Simulation summary

| Compound | Symmetry | Theory | Formation energy per atom [eV/atom] |
|---|---|---|---|
| CsKLa2O4 | P-6m2 | DFT-PBEsol | -2.70 |
| chalcopyrite silver aluminium telluride | - | PET-OMAD-S (machine-learned potential) | -0.28 |